r²SCAN run on LaZr35 (space group P-6m2) finished: shear modulus = 48 GPa, Young's modulus = 123 GPa
r²SCAN run on NiPt3 (space group R-3m) finished: shear modulus = 73 GPa, Young's modulus = 199 GPa
r²SCAN run on RbAcTa2O7 (space group P4/mmm) finished: shear modulus = 30 GPa, Young's modulus = 81 GPa
r²SCAN run on BaSi2S5 (space group I-42d) finished: shear modulus = 16 GPa, Young's modulus = 42 GPa
r²SCAN run on ZrTi7O16 (space group C2/m) finished: shear modulus = 56 GPa, Young's modulus = 153 GPa
r²SCAN run on YMg5Ge (space group I4/mmm) finished: shear modulus = 27 GPa, Young's modulus = 69 GPa
r²SCAN run on Cu2IrO3 (space group C2/m) finished: shear modulus = 32 GPa, Young's modulus = 91 GPa
r²SCAN run on Hg3WO5 (space group P3m1) finished: shear modulus = 18 GPa, Young's modulus = 49 GPa
GGA-PBEsol run on Na8Ba3SrMg4(PO4)8 (space group P-3) finished: shear modulus = 48 GPa, Young's modulus = 122 GPa
r²SCAN run on CsSn2Ge3 (space group C2/m) finished: shear modulus = 29 GPa, Young's modulus = 69 GPa
r²SCAN run on AgSn2Te3 (space group P4/mmm) finished: shear modulus = 20 GPa, Young's modulus = 54 GPa
r²SCAN run on Ho3BiS6 (space group Ia-3) finished: shear modulus = 27 GPa, Young's modulus = 71 GPa